Calculated properties

Q: What does r2SCAN give for Ba₃Bi₂Pd₂S in No. 63?
A: The √⟨v_F²⟩ is 4.06 10⁵ m/s and the intermediate plasma frequency ωp normalized to the smallest ωp is 1.8.

Q: What does r2SCAN give for YPaIr2Ge4 in Immm?
A: The √⟨v_F²⟩ is 3.04 10⁵ m/s.

Task: estimate the r2SCAN result for Ca₃NSn in No. 221.
Answer: √⟨v_F²⟩ 3.73 10⁵ m/s

Task: estimate the r2SCAN result for PPtSr in No. 194.
Answer: √⟨v_F²⟩ 6.61 10⁵ m/s

Q: What does r2SCAN give for B₄Mn₂Mo in No. 71?
A: The √⟨v_F²⟩ is 4.67 10⁵ m/s.

Q: What does r2SCAN give for InN₃Ti₄ in No. 166?
A: The √⟨v_F²⟩ is 2.92 10⁵ m/s.

Task: estimate the r2SCAN result for Nb₂O₃Ta in No. 131.
Answer: √⟨v_F²⟩ 5.99 10⁵ m/s

Task: estimate the r2SCAN result for Co3RhN in Pm-3m.
Answer: √⟨v_F²⟩ 2.77 10⁵ m/s and ωp↑² − ωp↓² (↑ majority spin, ↓ minority spin) -6.9 eV²

Q: What does r2SCAN give for Ge₃La₅ in No. 193?
A: The √⟨v_F²⟩ is 2.33 10⁵ m/s.

Task: estimate the r2SCAN result for GaRuY in No. 62.
Answer: √⟨v_F²⟩ 3.17 10⁵ m/s

Q: What does r2SCAN give for ZrCrSi in Pnma?
A: The √⟨v_F²⟩ is 2.80 10⁵ m/s.

Q: What does r2SCAN give for AsSe₃Zr₃ in No. 221?
A: The √⟨v_F²⟩ is 6.37 10⁵ m/s and the largest plasma frequency divided by the smallest is 1.00.

Task: estimate the r2SCAN result for La3Pt2Si in Cmcm.
Answer: √⟨v_F²⟩ 3.40 10⁵ m/s

Task: estimate the r2SCAN result for NNb₂S₂ in No. 164.
Answer: √⟨v_F²⟩ 5.34 10⁵ m/s and r2SCAN mean in-plane plasma frequency ωp,∥ 4.75 eV

Q: What does r2SCAN give for TlMnSe2 in I-4m2?
A: The √⟨v_F²⟩ is 4.08 10⁵ m/s and the ωp↑² − ωp↓² (↑ majority spin, ↓ minority spin) is 7.6 eV².

Task: estimate the r2SCAN result for Ti5Ru6Sb3 in R3m.
Answer: √⟨v_F²⟩ 0.94 10⁵ m/s

Q: What does r2SCAN give for Pt2ZrIn in P63/mmc?
A: The √⟨v_F²⟩ is 5.24 10⁵ m/s and the intermediate plasma frequency ωp normalized to the smallest ωp is 1.2.

Q: What does r2SCAN give for NaO₃Tc in No. 221?
A: The √⟨v_F²⟩ is 4.47 10⁵ m/s.

Q: What does r2SCAN give for ZrTe2Se in P21/m?
A: The √⟨v_F²⟩ is 4.74 10⁵ m/s and the r2SCAN mean in-plane plasma frequency ωp,∥ is 2.57 eV.

Q: What does r2SCAN give for PTe₂Ti₂ in No. 166?
A: The √⟨v_F²⟩ is 4.75 10⁵ m/s and the r2SCAN mean in-plane plasma frequency ωp,∥ is 3.80 eV.

Task: estimate the r2SCAN result for AsCoLi in No. 129.
Answer: √⟨v_F²⟩ 3.17 10⁵ m/s and ωp↑² − ωp↓² (↑ majority spin, ↓ minority spin) 0.0 eV²

Task: estimate the r2SCAN result for Lu2IrSiTe in R3m.
Answer: √⟨v_F²⟩ 5.29 10⁵ m/s and intermediate plasma frequency ωp normalized to the smallest ωp 6.0

Q: What does r2SCAN give for Ge₃Os₂Y₃ in No. 63?
A: The √⟨v_F²⟩ is 3.03 10⁵ m/s.

Q: What does r2SCAN give for Ge₂IrY in No. 71?
A: The √⟨v_F²⟩ is 5.20 10⁵ m/s and the largest plasma frequency divided by the smallest is 1.97.

Q: What does r2SCAN give for manganese gallium nitride in No. 221?
A: The √⟨v_F²⟩ is 4.29 10⁵ m/s and the ωp↑² − ωp↓² (↑ majority spin, ↓ minority spin) is 3.3 eV².

Task: estimate the r2SCAN result for B₂Rh₂Ta in No. 9.
Answer: √⟨v_F²⟩ 2.47 10⁵ m/s

Q: What does r2SCAN give for Y5AlGe2 in Ama2?
A: The √⟨v_F²⟩ is 1.41 10⁵ m/s.

Q: What does r2SCAN give for Ca₅Ge₃ in No. 140?
A: The √⟨v_F²⟩ is 1.89 10⁵ m/s.

Task: estimate the r2SCAN result for BaPPt in No. 187.
Answer: √⟨v_F²⟩ 6.77 10⁵ m/s and intermediate plasma frequency ωp normalized to the smallest ωp 5.0

Task: estimate the r2SCAN result for Nb4BCS2 in P-3m1.
Answer: √⟨v_F²⟩ 5.64 10⁵ m/s and intermediate plasma frequency ωp normalized to the smallest ωp 1.5

Task: estimate the r2SCAN result for TaCuGa in Cmcm.
Answer: √⟨v_F²⟩ 3.28 10⁵ m/s

Task: estimate the r2SCAN result for Zr2PTe2 in P-3m1.
Answer: √⟨v_F²⟩ 6.00 10⁵ m/s and r2SCAN mean in-plane plasma frequency ωp,∥ 4.27 eV